DFT results

| compound | space group | system | method | computed smallest direct gap [eV] |
|---|---|---|---|---|
| AlInSe2 | Cm | +1% uniaxial strain along [100] | GLLB-SC | 1.934 |